1. AlN(10-10), with one NH2 on each top Al and one H on each top N, after adsorbing 2.2 HF per nm², 0.93 nm² cell: r2SCAN+rVV10 (remark: from a provisional projection) mean F-Al ICOHP (added F bonded to 1 Al) -7.37 eV, mean F-Al bond order ICOBI (added F bonded to 1 Al) 0.57
2. bare Al(110) following fluorine adsorption, 17.8 × 10¹⁴ cm⁻² F added, cell area 0.90 nm²: r2SCAN+rVV10 (remark: a rebuilt layer, which a real surface needn't reach; from a provisional projection) mean F-Al ICOHP (added F bonded to 2 Al) -4.95 eV, mean F-Al bond order ICOBI (added F bonded to 2 Al) 0.37
3. reorganized amorphous Al₂O₃ surface with fluorine after HF adsorption to a coverage of 3.6 nm⁻², cell area 1.11 nm²: r2SCAN+rVV10 (remark: a rebuilt layer, which a real surface needn't reach; from a provisional projection; one patch of a glass that a learned potential made) mean F-Al ICOHP (added F bonded to 1 Al) -7.37 eV, mean F-Al bond order ICOBI (added F bonded to 1 Al) 0.59